DFT results

r2SCAN gives the Mg-Ag-Ga compound Mg5AgGa4 (space group P4/mmm, no. 123) an average QTAIM atomic volume of Mg of 6.5 Å³, an average QTAIM atomic volume of Ag of 30.5 Å³ and an average QTAIM atomic volume of Ga of 30.5 Å³. r2SCAN gives Sc2MgPt4Ga (space group R-3m) an average QTAIM atomic volume of Sc of 9.5 Å³, an average QTAIM atomic volume of Mg of 5.3 Å³, an average QTAIM atomic volume of Pt of 23.5 Å³ and an average QTAIM atomic volume of Ga of 12.5 Å³. r2SCAN predicts that K3BiF8 (space group C2/c) has an average QTAIM atomic volume of K of 19.5 Å³, an average QTAIM atomic volume of Bi of 10.8 Å³ and an average QTAIM atomic volume of F of 15.4 Å³. r2SCAN predicts that BaIn2O4 (barium indium oxide) (space group P2_1/c, no. 14) has an average QTAIM atomic volume of Ba of 23.3 Å³, an average QTAIM atomic volume of In of 12.1 Å³ and an average QTAIM atomic volume of O of 14.0 Å³. r2SCAN+rVV10 predicts that Cs3K3PbI8 (cesium potassium lead iodide) (space group R-3m, no. 166) has an average QTAIM atomic volume of Cs of 41.1 Å³, an average QTAIM atomic volume of K of 23.3 Å³, an average QTAIM atomic volume of Pb of 27.4 Å³ and an average QTAIM atomic volume of I of 59.4 Å³. r2SCAN predicts that Ca2Pd2Zn3 (space group C2/m) has an average QTAIM atomic volume of Ca of 14.5 Å³, an average QTAIM atomic volume of Pd of 24.9 Å³ and an average QTAIM atomic volume of Zn of 19.4 Å³. r2SCAN predicts that Y2Co2In2C (yttrium cobalt indium carbide) (space group C2/m, no. 12) has an average QTAIM atomic volume of Y of 16.3 Å³, an average QTAIM atomic volume of Co of 15.8 Å³, an average QTAIM atomic volume of In of 27.2 Å³ and an average QTAIM atomic volume of C of 14.1 Å³. r2SCAN gives the Y-Pt-Ga-Sn compound Y2Pt4Ga3Sn (space group P-4m2, no. 115) an average QTAIM atomic volume of Y of 15.6 Å³, an average QTAIM atomic volume of Pt of 24.2 Å³, an average QTAIM atomic volume of Ga of 14.1 Å³ and an average QTAIM atomic volume of Sn of 18.9 Å³. r2SCAN predicts that La3Mg4Al2 (space group C2/m) has an average QTAIM atomic volume of La of 29.9 Å³, an average QTAIM atomic volume of Mg of 17.4 Å³ and an average QTAIM atomic volume of Al of 42.2 Å³. r2SCAN predicts that the La-Ru-Ag compound La4Ru2Ag (space group P1, no. 1) has an average QTAIM atomic volume of La of 27.0 Å³, an average QTAIM atomic volume of Ru of 28.4 Å³ and an average QTAIM atomic volume of Ag of 32.0 Å³. r2SCAN+rVV10 predicts that PbInSeI (space group R3m, no. 160) has an average QTAIM atomic volume of Pb of 26.6 Å³, an average QTAIM atomic volume of In of 31.8 Å³, an average QTAIM atomic volume of Se of 33.5 Å³ and an average QTAIM atomic volume of I of 45.0 Å³. r2SCAN+rVV10 predicts that Cs3Bi3SnS8 (cesium bismuth tin sulfide) (space group R-3m, no. 166) has an average QTAIM atomic volume of Cs of 36.4 Å³, an average QTAIM atomic volume of Bi of 22.4 Å³, an average QTAIM atomic volume of Sn of 15.1 Å³ and an average QTAIM atomic volume of S of 31.3 Å³. r2SCAN gives the Cu-Ga-Al compound CuGa12Al6 (space group R-3, no. 148) an average QTAIM atomic volume of Cu of 14.1 Å³, an average QTAIM atomic volume of Ga of 21.1 Å³ and an average QTAIM atomic volume of Al of 12.7 Å³. r2SCAN predicts that the Ta-Co-In compound TaCo3In2 (space group P4/mmm, no. 123) has an average QTAIM atomic volume of Ta of 13.8 Å³, an average QTAIM atomic volume of Co of 14.0 Å³ and an average QTAIM atomic volume of In of 16.8 Å³. r2SCAN+U predicts that Sr2FeNbO6 (space group P4/mmm) has an average QTAIM atomic volume of Sr of 16.2 Å³, an average QTAIM atomic volume of Fe of 7.4 Å³, an average QTAIM atomic volume of Nb of 8.5 Å³ and an average QTAIM atomic volume of O of 13.0 Å³. r2SCAN gives the Hf-Rh-Cu-Zn compound Hf3Rh2CuZn3 (space group P-62m, no. 189) an average QTAIM atomic volume of Hf of 13.9 Å³, an average QTAIM atomic volume of Rh of 21.4 Å³, an average QTAIM atomic volume of Cu of 15.4 Å³ and an average QTAIM atomic volume of Zn of 15.2 Å³. r2SCAN+rVV10 gives C26H18N4 (space group P-1, no. 2) an average QTAIM atomic volume of C of 9.8 Å³, an average QTAIM atomic volume of H of 6.4 Å³ and an average QTAIM atomic volume of N of 19.3 Å³. r2SCAN gives magnesium germanium phosphide (MgGeP2) (space group P-4m2, no. 115) an average QTAIM atomic volume of Mg of 6.6 Å³, an average QTAIM atomic volume of Ge of 17.2 Å³ and an average QTAIM atomic volume of P of 32.0 Å³. r2SCAN predicts that palladium(III) oxide (Pd2O3) (space group C2/m, no. 12) has an average QTAIM atomic volume of Pd of 13.1 Å³ and an average QTAIM atomic volume of O of 10.1 Å³. r2SCAN+rVV10 predicts that Cs2Sn(NH2)6 (space group P-3, no. 147) has an average QTAIM atomic volume of Cs of 33.6 Å³, an average QTAIM atomic volume of Sn of 11.4 Å³, an average QTAIM atomic volume of N of 16.7 Å³ and an average QTAIM atomic volume of H of 4.0 Å³. r2SCAN+rVV10 predicts that C16H12BrN3S (space group P-1, no. 2) has an average QTAIM atomic volume of C of 10.3 Å³, an average QTAIM atomic volume of H of 6.7 Å³, an average QTAIM atomic volume of N of 14.7 Å³, an average QTAIM atomic volume of S of 20.9 Å³ and an average QTAIM atomic volume of Br of 33.3 Å³. r2SCAN+rVV10 predicts that Cs3Cu3Ta2S8 (cesium copper tantalum sulfide) (space group C2, no. 5) has an average QTAIM atomic volume of Cs of 37.4 Å³, an average QTAIM atomic volume of Cu of 13.9 Å³, an average QTAIM atomic volume of Ta of 13.9 Å³ and an average QTAIM atomic volume of S of 31.2 Å³. r2SCAN gives the La-Mg-In compound La3Mg2In (space group P4/mmm, no. 123) an average QTAIM atomic volume of La of 30.4 Å³, an average QTAIM atomic volume of Mg of 29.8 Å³ and an average QTAIM atomic volume of In of 37.7 Å³. r2SCAN gives YZrPd2 (space group P4/mmm) an average QTAIM atomic volume of Y of 16.3 Å³, an average QTAIM atomic volume of Zr of 14.0 Å³ and an average QTAIM atomic volume of Pd of 25.3 Å³.